Calculated properties

compound, system, theory, remark, equilibrium charge state for EF = E_VBM of a-InGaZnO4 [e], thermodynamically stable charge state for EF at the a-InGaZnO4 CBM [e]
C_O defect near the interface between amorphous SiO2 and the amorphous InGaZnO4 beneath it, "1.7 Å deep in a-InGaZnO4, measured from interface 1", TASK, one site in one model; shallow levels aren't counted; includes a wider rearrangement of the stack; its depth differs with its charge, 6, -2
C on O's site near the interface of amorphous HfO2 on amorphous InGaZnO4, 3.1 Å into the amorphous InGaZnO4 from interface 1, TASK, one site in one model; shallow levels aren't counted; includes a wider rearrangement of the stack; its depth differs with its charge, 6, 2